V2FeNi5 (space group Pbam) by r²SCAN => volume 11 Å³/atom